DFT (PBEsol) gives Au(In) in ZnInGaO₄ [R3m, #160] (ordered model, neutral) (remark: its small supercell probably lowers the symmetry) a d(Au–O) for the 4 closest O atoms of 2.05 Å, a radial force constant k_r between Au and each of its 4 nearest O neighbours of 10.4 eV/Å², a 5th shortest Au–O interatomic distance of 2.59 Å, a k_stretch(Au–O) for the 5th nearest O of 1.2 eV/Å², a 6th shortest Au–O interatomic distance of 2.63 Å and a k_stretch(Au–O) for the 6th nearest O of 0.9 eV/Å².